First-principles data

formula & space group & theory & Mg–Au nearest-neighbor distance [Å] \\
\hline
MgAu₂ & I4/mmm, no. 139 & DFT-r2SCAN & 2.82 \\